cubic ZnS, Ag-vacancy pair (Ag_Zn–v_S), lowest-energy configuration for each charge state by HSE06 (remark: not checked against measurements) → change in formation energy at a hydrostatic volume change of -1.5% (charge -1, Fermi level at the valence band top) -173 meV, change in formation energy at a hydrostatic volume change of +1.5% (charge -1, Fermi level at the valence band top) 155 meV, change in formation energy at -2% biaxial strain in the (001) plane in the most favourable orientation (charge -1, Fermi level at the valence band top) -263 meV, change in formation energy at +2% biaxial strain in the (001) plane in the most favourable orientation (charge -1, Fermi level at the valence band top) 59 meV, change in formation energy at -1% strain under uniaxial stress along [110] in the most favourable orientation (charge -1, Fermi level at the valence band top) -97 meV, change in formation energy at +1% strain under uniaxial stress along [110] in the most favourable orientation (charge -1, Fermi level at the valence band top) 9 meV
α-Al2O3 in R-3c, Mg-Zr pair (Mg_Al–Zr_Al), lowest-energy configuration for each charge state by HSE06 (remark: not checked against measurements) → change in formation energy at a hydrostatic volume change of -1.5% (charge 0) 350 meV, change in formation energy at a hydrostatic volume change of +1.5% (charge 0) -343 meV, change in formation energy at -2% biaxial strain in the (001) plane (charge 0) 798 meV, change in formation energy at +2% biaxial strain in the (001) plane (charge 0) -773 meV, change in formation energy at -1% strain under uniaxial stress along [100] in the most favourable orientation (charge 0) 126 meV, change in formation energy at +1% strain under uniaxial stress along [100] in the most favourable orientation (charge 0) -149 meV
GaN, Cd-F pair (Cd_Ga–F_N), lowest-energy configuration for each charge state by HSE06 (remark: not checked against measurements) → change in formation energy at a hydrostatic volume change of -1.5% (charge +1, Fermi level at the valence band top) 231 meV, change in formation energy at a hydrostatic volume change of +1.5% (charge +1, Fermi level at the valence band top) -228 meV, change in formation energy at -2% biaxial strain in the (001) plane (charge +1, Fermi level at the valence band top) 510 meV, change in formation energy at +2% biaxial strain in the (001) plane (charge +1, Fermi level at the valence band top) -404 meV, change in formation energy at -1% strain under uniaxial stress along [100] in the most favourable orientation (charge +1, Fermi level at the valence band top) 119 meV, change in formation energy at +1% strain under uniaxial stress along [100] in the most favourable orientation (charge +1, Fermi level at the valence band top) -69 meV
MgO, Ga-Sc pair (Ga_Mg–Sc_Mg), lowest-energy configuration for each charge state by HSE06 (remark: the supercell may bias an open shell's anisotropy; not checked against measurements) → change in formation energy at a hydrostatic volume change of -1.5% (charge -1, Fermi level at the valence band top) 304 meV, change in formation energy at a hydrostatic volume change of +1.5% (charge -1, Fermi level at the valence band top) -297 meV, change in formation energy at -2% biaxial strain in the (001) plane in the most favourable orientation (charge -1, Fermi level at the valence band top) 473 meV, change in formation energy at -1% strain under uniaxial stress along [110] in the most favourable orientation (charge -1, Fermi level at the valence band top) 43 meV, change in formation energy at +1% strain under uniaxial stress along [110] in the most favourable orientation (charge -1, Fermi level at the valence band top) -202 meV
β-Ga2O3 in C2/m, Li-S pair (Li_Ga–S_O), lowest-energy configuration for each charge state by HSE06 (remark: not checked against measurements) → change in formation energy at a hydrostatic volume change of -1.5% (charge +2, Fermi level at the valence band top) 217 meV, change in formation energy at a hydrostatic volume change of +1.5% (charge +2, Fermi level at the valence band top) -229 meV, change in formation energy at -2% biaxial strain in the (001) plane (charge +2, Fermi level at the valence band top) 40 meV, change in formation energy at +2% biaxial strain in the (001) plane (charge +2, Fermi level at the valence band top) 80 meV, change in formation energy at -1% strain under uniaxial stress along [100] (charge +2, Fermi level at the valence band top) -83 meV, change in formation energy at +1% strain under uniaxial stress along [100] (charge +2, Fermi level at the valence band top) 85 meV
zinc-blende InP in F-43m, Re on In's site, in its lowest form at each charge by HSE06 → change in formation energy at a hydrostatic volume change of -1.5% (charge +1, Fermi level at the valence band top) -76 meV, change in formation energy at a hydrostatic volume change of +1.5% (charge +1, Fermi level at the valence band top) 74 meV, change in formation energy at -2% biaxial strain in the (001) plane (charge +1, Fermi level at the valence band top) -27 meV, change in formation energy at +2% biaxial strain in the (001) plane (charge +1, Fermi level at the valence band top) 216 meV, change in formation energy at -1% strain under uniaxial stress along [110] (charge +1, Fermi level at the valence band top) 27 meV, change in formation energy at +1% strain under uniaxial stress along [110] (charge +1, Fermi level at the valence band top) 55 meV
diamond-cubic Ge in Fd-3m, Sb on Ge's site next to a vacancy of Ge, in its lowest form at each charge by HSE06 → change in formation energy at a hydrostatic volume change of -1.5% (charge -2, Fermi level at the valence band top) -73 meV, change in formation energy at a hydrostatic volume change of +1.5% (charge -2, Fermi level at the valence band top) 55 meV, change in formation energy at -2% biaxial strain in the (001) plane in the most favourable orientation (charge -2, Fermi level at the valence band top) -458 meV, change in formation energy at +2% biaxial strain in the (001) plane in the most favourable orientation (charge -2, Fermi level at the valence band top) -366 meV, change in formation energy at -1% strain under uniaxial stress along [110] in the most favourable orientation (charge -2, Fermi level at the valence band top) -238 meV, change in formation energy at +1% strain under uniaxial stress along [110] in the most favourable orientation (charge -2, Fermi level at the valence band top) -89 meV
C in Fd-3m, Si-C pair (Si_C–C_i), lowest-energy configuration for each charge state by HSE06 → change in formation energy at a hydrostatic volume change of -1.5% (charge -2, Fermi level at the valence band top) 852 meV, change in formation energy at a hydrostatic volume change of +1.5% (charge -2, Fermi level at the valence band top) -832 meV, change in formation energy at -2% biaxial strain in the (001) plane in the most favourable orientation (charge -2, Fermi level at the valence band top) 702 meV, change in formation energy at +2% biaxial strain in the (001) plane in the most favourable orientation (charge -2, Fermi level at the valence band top) -2928 meV, change in formation energy at -1% strain under uniaxial stress along [110] in the most favourable orientation (charge -2, Fermi level at the valence band top) 92 meV, change in formation energy at +1% strain under uniaxial stress along [110] in the most favourable orientation (charge -2, Fermi level at the valence band top) -815 meV